- L12 VCo3, +0.8% equibiaxial strain in (001): MS2 electronic density of states near the Fermi level (within about 0.2 eV) 0.529 states/eV per atom, ⟨vF⟩ 3.192 10⁵ m/s